Simulation summary

Within r²SCAN, Cu₂GaSe₂S (#9) is found to have an energy of formation of -0.50 eV/atom.
Within r²SCAN, SrMg2Pt4Ge4 (I-42m) is found to have a field gradient Vzz (Sr) of 3.45 ×10²¹ V/m², a field gradient's asymmetry (Sr) of 0.00, a quadrupole coupling size (Sr) of 25.5 MHz, a highest NQR line (Sr) of 4.24 MHz, a field gradient Vzz (Mg) of -3.04 ×10²¹ V/m² and a field gradient's asymmetry (Mg) of 0.94.
BaPt₆B₄ (#164) was studied in r²SCAN, where its resistivity times mean free path along worst axis equals 19.3 ×10⁻¹⁶ Ω m².
Rh₂ZnIn₂ (#71) was studied in r²SCAN, where its field gradient Vzz (Rh) equals -9.11 ×10²¹ V/m², its field gradient's asymmetry (Rh) equals 0.08, its field gradient Vzz (Zn) equals 10.5 ×10²¹ V/m², its field gradient's asymmetry (Zn) equals 0.76, its quadrupole coupling size (Zn) equals 30.8 MHz and its highest NQR line (Zn) equals 8.48 MHz.
YZn₁₀Al₂ (#69) was studied in r²SCAN, where its electrons per atom (filled shells, Y 4d) equals 2.9, its band centre from the Fermi level (filled shells, Y 4d) equals -2.38 eV, its electrons per atom (filled shells, Zn 3d) equals 10, its band centre from the Fermi level (filled shells, Zn 3d) equals -8.01 eV, its electrons per atom (filled shells, Al 3p) equals 3.2 and its band centre from the Fermi level (filled shells, Al 3p) equals -4.44 eV.
Within r²SCAN, aluminium nitride (AlN) (#160) is found to have a nearest neighbours (Al–N) of 1.89 Å.
Within r²SCAN, Ca₂AgZn₅ (#63) is found to have a field gradient Vzz (Ag) of 10.8 ×10²¹ V/m² and a field gradient's asymmetry (Ag) of 0.63.
Ni₅Ir₃ (#65) was studied in r²SCAN, where its shear modulus equals 120 GPa, its Young's modulus equals 312 GPa, its Poisson ratio equals 0.30, its density equals 15.1 g/cm³, its hydrostatic bulk modulus equals 259 GPa and its universal anisotropy index equals 0.80.